DFT results

We ran B3LYP-D4/C-PCM with no outer waters on aqueous [WO(OH)5]²⁻ (octahedral, doublet) and found that its d(W–O_oxo) is 1.767 Å, its d_min(W–OH) is 2.022 Å and its maximum W–O bond length to a hydroxide ligand is 2.126 Å.

We ran ωB97M-V//ωB97X-D3(BJ) on the gas-phase electron-impact dissociative ionization Mo(NH2)2 + e⁻ → NH2⁺ + Mo(NH2) + 2e⁻ (remark: not checked against measurements; a structure keeps a stray imaginary mode) and found that its thermochemical threshold at 0 K is 14.70 eV.

We ran HSE on Ga on Si's site next to a vacancy of Si in diamond cubic Si in Fd-3m (charge 0, spin 1/2, about Cs symmetry, nucleus: Si with 4 Si at 2.36 Å, 5.92 Å from the atom with the most spin) (remark: the isotropic part lacks core polarization) and found that its ²⁹Si a_iso is -10.6 MHz and its ²⁹Si dipolar hyperfine coupling T (A∥ = a_iso + 2T) is -1.58 MHz.

We ran harmonic transition-state theory on rev-vdW-DF2 on the reaction Rh(acac)(CO)2* → Rh(CH3C(O)CHC(CH2)O)(CO)2* + H* on Rh(111) precovered with 23.5 B per nm² (1.57 nm² cell, acac: acetylacetonate) (remark: this method missed its lab check on clean surfaces' barriers; the surface itself rearranges; the layer has a lower arrangement that the search missed; the barrier may be too high, as the path starts above the reactants' lowest state; the search may have missed a lower arrangement of the layer; may be too fast, as any rise to the separated fragments isn't counted) and found that its log10 of the forward rate constant in s⁻¹ at 200 °C is -10.7, its log10 of the forward rate constant in s⁻¹ at 300 °C is -6.8 and its log10 of the forward rate constant in s⁻¹ at 400 °C is -4.0.

When the gas-phase dissociative ionization e⁻ + i-C3F7I → CF3CICF3 + F⁺ + 2 e⁻ (parent molecule: heptafluoro-2-iodopropane) is calculated with B2GP-PLYP-D3(BJ)//ωB97X-D3(BJ) (remark: this method's mean absolute error is over its lab check's limit), the thermochemical threshold at 0 K is 21.69 eV.

We ran optB88-vdW on rev-vdW-DF2 geometries on an ordered monolayer of the phosphonic acid C8H19O3P (R-PO(OH)2 → RPO3H* + H*, R = octyl, H* on a surface anion) on bare monoclinic ZrO2(-111) (remark: not checked against measurements; a small difference, which magnifies errors; at one density or more, a proton has passed between the heads, so the equation gives their average form; at one density or more, protons moved, so the layer isn't quite the equation's product) and found that its energy change per molecule added on taking the packing density from 2.25 to 4.51 per nm² (negative if energy is released) is -2.7 eV.

We ran optB88-vdW//rev-vdW-DF2 on RuO4 adsorbed on Ru(10-11) (remark: the same calculation in rev-vdW-DF2 missed its lab check on binding energies; some starts fell apart, so it may be short-lived) and found that its G_ads (harmonic), 10 Pa, 200 °C is -4.93 eV, its G_ads (harmonic), 10 Pa, 300 °C is -4.67 eV and its G_ads (harmonic), 10 Pa, 400 °C is -4.42 eV.

We ran LAK on monoclinic La3Ge3Cl2 in #12 (r²SCAN geometry, b < c < a setting) (remark: without dispersion, so weakly bound layers or chains may lie too far apart) and found that its ⟨vF⟩ is 3.78 ×10⁵ m/s.

We ran HSE06-D3//r2SCAN+rVV10 on RuCpEt(CO)2 adsorbed on β-Si3N4(0001) with 6.0 NH2 and 6.0 NH per nm² (coverage 0.67 per nm², intact) (remark: not checked against measurements) and found that its E_slab+ads − E_slab − E_ads,free is -0.67 eV.

We ran HSE on the self-trapped-hole peroxide state (q = +2) in a-In-Ga-Zn-O with In:Ga:Zn = 3:1:1 (within a few Å of an O site at EV, initially d(O–Zn) = 1.96 Å and d(O–In) = 1.99, 2.23 Å) (remark: a learned potential made the glass; not checked against measurements, and a related check on crystals missed; one site in one model) and found that its E_CBM - E(0/2+) is 1.31 eV and its E(0/2+) - E_VBM is 0.91 eV.

When an In atom (bonded to 6 O at 2.05 to 2.27 Å) in amorphous mixed oxide of indium, gallium and zinc in the atomic proportions 10:1:1 (pristine structure from quench run 2) is calculated with LAK on r2SCAN geometries (remark: such values missed their lab check, which had only other elements; a learned potential made the glass), the indium-115 quadrupolar coupling C_Q is 105 MHz.

We ran r2SCAN+SOC on FeSi-type PtAl (remark: not checked against measurements) and found that its spin-summed Fermi surface area is 7.80 Å⁻², its ⟨vF⟩ is 5.45 ×10⁵ m/s and its N(EF) is 0.157 states/(eV atom).